Calculated properties

LAK ΔSCF on r²SCAN geometries gives a Ga atom (with a share of the trapped electrons; neighbours O at 1.87, 1.87 and 1.92 Å; nearest metal Zn at 2.33 Å; 3.32 Å from the defect) at interstitial H (charge -1; as a hydroxyl; nearest metals In at 2.6 Å, In at 2.6 Å, In at 3.2 Å, Ga at 3.3 Å and Zn at 3.7 Å) in a-In–Ga–Zn–O with cation ratio In:Ga:Zn = 3:1:1 (remark: not checked against measurements; a learned potential made the glass; metals trap two of the electrons, and in HSE06 such forms are almost never as stable as charge +1; without the cell's charged background, about 0.2 eV higher per unit of positive charge) a Ga 2p binding energy relative to the average for gallium in the defect-free film of -0.84 eV.
HSE06 ΔSCF on r²SCAN geometries predicts that a Ga atom (neighbours O at 1.87, 1.88, 2.03 and 2.08 Å; H at 1.56 Å; nearest metal Ga at 2.90 Å; 1.56 Å from the defect) at an O vacancy holding one H (charge -1; as H on metal; the missing O was bonded to 3 Ga; nearest metals Ga at 1.5 Å, Ga at 1.6 Å, Ga at 2.1 Å, Ga at 2.7 Å and Ga at 3.4 Å) in amorphous In-Ga-Zn oxide (In:Ga:Zn = 1:4:1) (remark: not checked against measurements; a learned potential made the glass; metals trap two of the electrons, and in HSE06 such forms are almost never as stable as charge +1; without the cell's charged background, about 0.2 eV higher per unit of positive charge) has a Ga 2p binding energy relative to the average for gallium in the defect-free film of -0.52 eV.